First-principles data

With PBEsol, we obtain for Al$_2$HfO$_6$Sr in R32, rhombohedral a volume of 10.2 Å³ per atom.

With r2SCAN, we obtain for WSe$_3$ (tungsten triselenide) in P6/mmm, hexagonal a bulk modulus of 63 GPa.